Calculations on a free-standing (111) film of 5 cation layers cut from cubic P-43m HfO2 (with 4 H2O taken up on each face per 44 Å² cell) with r²SCAN on r²SCAN+rVV10 geometries (remark: the same calculation in r2SCAN+rVV10 missed its lab check; the film left that phase as it relaxed, and what it became depends on the search; the bare film was held to its symmetry) yield an energy of adsorption on the initially bare film, per H₂O (negative when energetically favoured) of -1.204 eV.

Calculations on an unsupported 6-cation-layer (001) slab cleaved from ferroelectric o-ZrO₂ (Pca21) (polarization along the c axis, (1×2) surface cell, 1 O²⁻ added to the positive side and 1 removed from the negative side per 53 Å²) with HSE06 on r²SCAN+rVV10 geometries (remark: not checked against measurements; rough, as the bare film leaves this phase) yield a per-pair energy of adding charges to the surfaces of the bare film (negative means energetically favourable) of 1.948 eV.

With PBEsol on r²SCAN+rVV10 geometries, we obtain for an unsupported 12-cation-layer (011) slab cleaved from ferroelectric o-Hf₀.₅Zr₀.₅O₂ (Pca21) (1 O²⁻ per 75 Å² in excess on the positive surface with an equal deficit on the negative surface, 1×2 cell, Hf and Zr occupying alternate planes, polar along c) (remark: not checked against measurements; rough, as the bare film leaves this phase) a per-pair energy of adding charges to the surfaces of the bare film (negative means energetically favourable) of 1.499 eV.